Calculated properties

## BaFNSr(11-20) surface (R3m), 3.8 Å thick film
DFT-PBEsol results
electron affinity χ: 1.45 eV

## Mg4SiGe (P4/mmm), (101) surface, 14.5 Å film
DFT-PBE results
electron affinity χ: 2.93 eV

## thallium(I) oxide (Tl2O), N replacing O in a sheet, substitution level 1/12
r²SCANh+D4 results
electron affinity χ: 3.76 eV

## zinc-blende GaN (F-43m), (110) surface, 4.8 Å film
DFT-PBEsol results
electron affinity χ: 4.34 eV
expt.: GaN (wurtzite, P63mc): electron affinity = 4.1 eV (298 K)

## rutile-type magnesium hydride(1 0 0) surface, 6.8 Å thick film
r²SCAN+D3(BJ) results
electron affinity χ: 2.47 eV

## magnesium metasilicate (MgSiO3) (C2/m), (1 0 0) surface plane, 10.3 Å thick film
DFT-PBEsol results
electron affinity χ: 3.34 eV

## CCsNO(0 1 0) surface (Pnma), 9.6 Å thick film
PBE+D4 results
electron affinity χ: 1.02 eV

## scheelite-type YAsO4 (I41/a), (001) surface, 5.6 Å film
DFT-r2SCAN results
electron affinity χ: 3.15 eV

## m-hafnium oxide(0 0 1) surface, 13.1 Å thick film
DFT (LDA) results
electron affinity χ: 3.77 eV
expt.: HfO2 (phase not stated): electron affinity = 2.7 eV

## lanthanum yttrium oxide (LaYO3) (P21/m), (0 1 0) surface plane, 5.7 Å thick film
DFT-PBE results
electron affinity χ: 1.37 eV

## cadmium metastannate (CdSnO3), (0001)-oriented film, slab thickness of about 15 Å, indexed in the ordered cell, Cd atoms nearest the surface replaced with Zn
DFT (LDA) results
electron affinity χ: 5.69 eV

## ordered Sc0.5Al0.5N(11-20) surface (P3m1), 6.7 Å thick film
DFT-PBE results
electron affinity χ: 2.18 eV

## ordered InP0.6Sb0.4(1 0 0) surface (Imm2), 6.5 Å thick film
r²SCAN+D3(BJ) results
electron affinity χ: 4.41 eV

## ordered Sn0.25Si0.75(11-20) surface (P3m1), hydrogen-terminated film, 8.0 Å thick
DFT-r2SCAN results
electron affinity χ: 3.14 eV

## InAlNSb (R3m), (11-20) surface, 3.9 Å film
PBE+D3(BJ) results
electron affinity χ: 3.73 eV

## zinc silicon nitride (ZnSiN2) (R3m), (11-20) surface plane, 4.5 Å thick film
DFT (LDA) results
electron affinity χ: 4.78 eV

## CdO6TaV(0 1 0) surface (Cm), 5.5 Å thick film
DFT-PBE results
electron affinity χ: 5.28 eV

## Li3O6SbZn2(0 1 0) surface (C2/m), 9.2 Å thick film
DFT-PBE results
electron affinity χ: 3.38 eV

## CrGeTe3 (R-3), two-dimensional (2D) nanosheet, layer number N = 1
r²SCAN+rVV10 results
electron affinity χ: 4.54 eV

## ordered Mg0.5Zn0.5O(11-20) surface (P-6m2), 7.0 Å thick film
DFT-PBE results
electron affinity χ: 3.58 eV

## MgCdSe2 (P3m1), (11-20) surface, 8.5 Å film
HSE06@PBE results
electron affinity χ: 3.71 eV

## tetragonal perovskite strontium hafnate(1 0 0) surface, 11.4 Å thick film
DFT-PBEsol results
electron affinity χ: 2.17 eV

## CuPt-ordered GaAs0.5Sb0.5(11-20) surface, 8.3 Å thick film
DFT-PBEsol results
electron affinity χ: 4.01 eV

## tin dioxide (SnO2) (P3221), (0001) surface plane, 6.3 Å thick film
DFT-r2SCAN results
electron affinity χ: 6.18 eV
expt.: SnO2 (P42/mnm): electron affinity = 4.8 eV